Calculated properties

r2SCAN run on MnGeO4 [P2/c], (11-1) surface finished: surface energy = 1.55 J/m2
r2SCAN run on (111) AlSiO2N surface [Cc] finished: surface energy = 1.83 J/m2
r2SCAN+rVV10 run on KAcS2 (potassium actinium sulfide) [P4/mmm], (212) face (remark: perhaps lowered by a distortion) finished: surface energy = 0.60 J/m2
r2SCAN run on LiCo3Ni4Si14 [C2/m], (112) surface, no spin finished: surface energy = 1.23 J/m2